Computed values

10H-ZnS (space group P6$_{3}$mc), V$_{Zn}$, growth environment in which the defect forms most readily, lattice site 2b (1/3, 2/3, 0.1)
functional: r²SCAN with HSE06 band edges
formation energy ΔE$_{f}$ with the Fermi level at the center of the bandgap: 1.09 eV

chalcopyrite MgSiP$_{2}$ (space group I$\bar{4}$2d), C$_{P}$, in the growth regime where the defect forms most readily
functional: r²SCAN with HSE06 band edges
remark: further charges may be stable
formation energy ΔE$_{f}$ with the Fermi level at the center of the bandgap: 2.22 eV